Within r²SCAN, ZnCu2SiSe3S (Cm) is found to have a shear modulus G of 33 GPa and a Young's modulus of 86 GPa. Ti2Ge3N (P63/mmc) was studied in GGA-PBEsol, where its density ρ equals 6.19 g/cc, its energy relative to the most stable decomposition products equals 118 meV per atom and its density of states at the Fermi level equals 0.55 per eV per atom. Within r2SCAN+U, GeMo31O47N (P1) is found to have a formation enthalpy of -1.85 eV/atom. boron carbide (Cm) was studied in r²SCAN, where its bulk modulus B equals 246 GPa. Measurements on B4C (R-3m) find a bulk modulus of 240 GPa (ceramic, 298 K, sample density 2514 kg/m3, ultrasonic). Rh4NbMg4Sc (Cmmm) was studied in r²SCAN, where its shear modulus G equals 59 GPa and its Young's modulus equals 147 GPa. Sn14In4Fe14Mn4Sc3 (Amm2) was studied in r²SCAN, where its shear modulus G equals 65 GPa and its Young's modulus equals 160 GPa. Within HSE, Cr2AlY2F15 (R-3c) is found to have a calculated lowest direct bandgap of 5.84 eV. Within HSE, Ga2YLaCa2O8 (Pmc21) is found to have a calculated lowest direct bandgap of 5.29 eV.